First-principles data

DFT (PBEsol) run on V3Ir3Ge2Si in P-62m, no. 189, fixed Nb3Ir3Ge2Si cell finished: magnetic moment = 0.51 μB per atom
DD-PBE0 run on PbMg2ZnTe4 in Pmm2, no. 25 finished: calculated smallest direct gap = 2.406 eV
DFT (r2SCAN) run on Ag2Li2MoO4 in C2/m, no. 12 finished: volume = 12.1 Å³ per atom
vdW-DF2 run on C14H26NiO6 in P-1 finished: largest spin moment on one atom = 1.579 μB
DFT (PBEsol) run on LiNbFeSn in F-43m, no. 216, +1% isotropic strain within the (001) plane finished: energy relative to the unstrained cell = 2.223 meV/atom, mean in-plane stress, positive in tension = 2.674 GPa
hybrid DFT (HSE06) run on tetragonal SrSnO3 in I4/mcm, +1.5% biaxial strain in the (001) plane finished: strain normal to the (001) plane = -0.965 %
EAM (force field) run on Ta6Mo in I4/mmm, at 1.5 GPa finished: volume = 17.5 Å³ per atom
rev-vdW-DF2 run on W2MoS2Se2Te2 in P3m1, no. 156, +3% isotropic strain within the (0001) plane finished: energy relative to the unstrained cell = 24.04 meV/atom, mean in-plane stress, positive in tension = 5.631 GPa
HISS run on V6WFe in Amm2, +1% biaxial strain in the (001) plane, other dimensions held finished: calculated band gap = 0.00 eV
HISS run on CaMgZnSi2 in I-4m2, no. 119, fixed CaAgZnSi2 cell finished: bulk modulus = 82 GPa
MACE-MPA-0 (machine-learned potential) run on FePt2Ni in P4/mmm, no. 123, under uniaxial strain of -1% in the [100] direction finished: volume = 13.8 Å³ per atom
MACE-MPA-0 (machine-learned potential) run on LaGaN2 in P3_121, no. 152 finished: lowest optical phonon at the zone centre (negative if imaginary) = 66.07 cm⁻¹
DFT (PBEsol) run on LaGa2 in P6/mmm, +2% uniaxial strain along [1-100] finished: lowest optical phonon at the zone centre (negative if imaginary) = 54.10 cm⁻¹
hybrid DFT (HSE06) run on SrO2 in Pnma, no. 62, under biaxial strain of +1.5% in the (010) plane, other dimensions fixed finished: calculated smallest direct gap = 4.758 eV
hybrid DFT (HSE06) run on super-tetragonal BiFeO3, +2.4% [110] uniaxial strain, lateral dimensions fixed finished: magnetic moment = 0.00 μB per atom; vs lab value: BiFeO3 (perovskite): saturation moment per atom = 0.01 μB (in a saturating field, 5 K, weak ferromagnetism of canted antiferromagnet, epitaxial film, SQUID magnetometry)
TPSS run on V2MoC2 in Cmc21 finished: density of states within about 0.2 eV of the Fermi level = 0.563 states/eV per atom
rVV10 run on Pt2NbS6 in C2/m, no. 12 finished: volume = 20.7 Å³ per atom
DFT (PBEsol) run on LiBiOSe in P4/nmm finished: formation energy = -1.12 eV per atom
MACE-MPA-0 (machine-learned potential) run on BaTeP2O8 in C2/m, no. 12 (remark: without LO-TO splitting) finished: highest zone-center phonon = 1095 cm⁻¹
PET-MAD-S 1.6 (machine-learned potential) run on Mg4Zn2STe5 in P3m1 finished: volume = 24.1 Å³ per atom
PET-OMat-S (machine-learned potential) run on Y2Rh4In3 in P-3m1, no. 164 finished: elastic constant C11 = 178.3 GPa, elastic constant C12 = 93.90 GPa, elastic constant C13 = 64.79 GPa, elastic constant C33 = 176.9 GPa, elastic constant C44 = -27.20 GPa
SevenNet-0 (machine-learned potential) run on Co2Ga3 in P-3m1, no. 164, under uniaxial strain of -1% in the [0001] direction finished: energy relative to the unstrained cell = 0.898 meV/atom, uniaxial stress, positive in tension = -2.133 GPa
DFT (PBEsol) run on Ba4SSe3 in R-3m, no. 166 finished: formation energy = -2.09 eV per atom
DFT (PBEsol) run on Cs2MgI4 in P2_1/m, no. 11 finished: elastic Debye temperature = 81.21 K